With r2SCAN+rVV10, we obtain for the band of the Si-O stretch of O bonded to Hf and Si (mixed with the Hf-O stretch of O bonded to Hf and Si; one mode per cell) at the reacting site before the step O-HfCl3* + MeNH2 → O-HfCl2(NHMe)* + HCl (earlier: HfCl4 binds at O-H and loses Cl as HCl) on alpha-cristobalite SiO2 (101) surface carrying 4.9 × 10¹⁴ single silanols/cm² (1.6 nm² cell) (remark: not checked against measurements) an infrared intensity per cell for polarization perpendicular to the surface of 380 km/mol.
Calculations on the band of the scissor of SiH2 bonded to C and Ge (one mode per cell) at the reacting site after the step SiH3CH3(g) → SiH2CH3* + H* (at two bonded surface atoms (bare Ge and bare Ge)) on otherwise H-passivated (110) surface of Si (1.3 nm² cell) with rev-vdW-DF2 (remark: not checked against measurements; the product may have lower forms) yield an infrared intensity per cell for polarization perpendicular to the surface of 0.3 km/mol.